Computed values

We ran r2SCAN+rVV10 on fcc Cu(100)/trigonal CaCd2Sb2(0001), coincidence cell 3 and found that its shortest interfacial contact distance is 2.51 angstrom and its potential step due to the interface dipole is 0.735 eV.
When P4/nmm ThOS(001) on R-3 Ba2BiSbO6(01-12) is calculated with r2SCAN+rVV10, the shortest interfacial contact distance is 3.21 angstrom.
When defect chalcopyrite ZnIn2Se4(100)/cubic InP(100) is calculated with r2SCAN+rVV10, the shortest interfacial contact distance is 2.29 angstrom and the potential step due to the interface dipole is 0.987 eV.
When P63/mmc Ti3AlC2(0001) on R3m MoS2(0001) is calculated with r2SCAN+rVV10, the shortest interfacial contact distance is 2.49 angstrom and the potential step due to the interface dipole is -0.202 eV.
When fcc Al(111)/wolframite NiWO4(120) is calculated with r2SCAN+rVV10, the shortest interfacial contact distance is 1.82 angstrom and the potential step due to the interface dipole is -0.951 eV.
We ran r2SCAN+rVV10 on tetragonal FePd(100)/tetragonal CuGaS2(110) and found that its shortest interfacial contact distance is 2.23 angstrom and its potential step due to the interface dipole is -0.934 eV.
We ran r2SCAN+rVV10 on tetragonal CuMnAs(100)/rhombohedral Bi2Te2Se(0001) and found that its shortest interfacial contact distance is 2.59 angstrom and its potential step due to the interface dipole is -0.560 eV.
When hexagonal NbN(10-11)/cubic ZnS(110) is calculated with r2SCAN+rVV10, the shortest interfacial contact distance is 2.38 angstrom and the potential step due to the interface dipole is -0.893 eV.